Calculated properties

With r2SCAN, we obtain for Sc3Ag2Zn (P-3m1) a bare intraband plasma frequency ħω_p of 4.29 eV, a minimum unscreened plasma energy over polarizations of 3.97 eV, an energy of the lowest-lying plasmon of 11.94 eV, a localised surface plasmon Q factor (−ε$_1$/ε$_2$) for 633 nm light of 0.13, an absorptance averaged over the solar spectrum in the opaque limit of 45 % and a T$_{lum}$ (film thickness 10 nm) of 44 %.

With r2SCAN, we obtain for Fe$_2$CrB$_4$ (Immm, orthorhombic) a 400–700 nm absorption cross section per volume of a sphere in water in the small-particle limit of 13 μm²/μm³ and a 700–1350 nm absorption cross section per volume of a sphere in water in the small-particle limit of 4.6 μm²/μm³.